- H at an interstitial site in low-density amorphous InGaZnO₄, ρ = 4.75 g cm⁻³, charge -1, as a hydroxyl whose O is bonded to Zn at 1.90 Å, In at 2.15 Å, with the next O 1.72 Å from H: DFT-r2SCAN (remark: a learned potential made the glass; this method's wavenumbers just missed their lab check) O-H stretching vibration wavenumber without anharmonic correction 3200 cm^-1, d_O-H 0.989 Å, Bader charge on H 0.63 e
- monoclinic hafnium(IV) oxide (No. 14), Se-for-O substitution (SeO), on the 4e site with 3 Hf + 1 O neighbours at a mean 2.19 Å: DFT-r2SCAN d_NN(Se–O) at q = +6 1.74 Å, Se dopant offset from the lattice site at q = +6 1.83 Å, d_NN(Se–O) at q = +4 1.82 Å, Se dopant offset from the lattice site at q = +4 1.85 Å, d_NN(Se–O) at q = +2 2.04 Å, Se dopant offset from the lattice site at q = +2 1.46 Å
- vacant O site at the 180° domain wall lying in the (010) plane of the polar o-phase (Pca2₁) of Hf₀.₅Zr₀.₅O₂, with the tetragonal pattern reversed and the polar layers in register, which is locally Pbca, cations ordered in planes that alternate along c, charge +1, defect at (0.25, 0.25, 0.25) of the non-polar parent's cell, 4-fold O site, one defect per 53 Å² of wall, wall moving with oxygen crossing the cation plane: PBEsol on r2SCAN+rVV10 geometries (remark: not checked against measurements; uncorrected for its images' field, which can attract the wall) E_b (wall step through the defect, easier direction) 0.900 eV, E_b (wall step through the defect, harder direction) 0.924 eV, overall DW propagation barrier across the defect site (easier direction) 0.929 eV, overall migration barrier of the domain wall past the defect in the harder direction 0.943 eV
- rhombohedral barium metatitanate, B-for-Ba substitution (BBa): DFT-HSE06 (remark: a further charge may be stable; this method missed its lab check) most positive stable charge state 1 e, lower end of the stable charge-state range 0.00 e
- an N dangling bond (backed by two Si) near the interface of Si2N2O on Si(001), 0.9 Å into the amorphous Si2N2O from interface 1, total charge 0, reaction: N-H → bare N + H in a nearby bond: HISS + transition-state theory with a kT/h prefactor (remark: one path at one site in one model; the bonds that change differ from those named; not checked against measurements) common logarithm of the forward rate coefficient in s⁻¹, with zero-point correction, at 125 °C -21.3, common logarithm of the forward rate coefficient in s⁻¹, with zero-point correction, at 400 °C -7.1
- gaseous ethyldimethylamine (NEtMe2), C atom (bonded to 3 H and N; one of 2 alike), isolated molecule: RPBE ΔSCF on r2SCAN+rVV10 geometries binding energy E_b of the carbon 1s level with respect to the vacuum level on a scale anchored to one measured peak 291.10 eV, E_B(C 1s) − E_B(C 1s of C bonded to 4 H in gas-phase CH₄) 0.26 eV
- a-InGaO (In:Ga = 1:5), Ga atom (bonded to 5 O; 3.01 Å from the defect) at an O vacancy holding one H (charge -1; as H on metal; the missing O was bonded to 1 In and 3 Ga; nearest metals Ga at 1.5 Å, Ga at 2.1 Å, Ga at 2.1 Å, In at 2.3 Å and In at 3.5 Å): DFT-r2SCAN (remark: such values missed their lab check; a learned potential made the glass; metals trap two of the electrons, and in HSE06 such forms are almost never as stable as charge +1) NQCC C_Q for Ga-71 11.6 MHz, electric-field-gradient (EFG) asymmetry η 0.74
- CoCp(CO)2 adsorbed on hydroxylated rutile SnO2(110), with 4.7 terminal OH and 4.7 bridging OH per nm², coverage 0.78 per nm², intact: r2SCAN+rVV10 (remark: not checked against measurements; the gap nearly closes, so it's sensitive to the cell and method; depends on the slab's thickness) ΔE_ads (negative means binding) -0.64 eV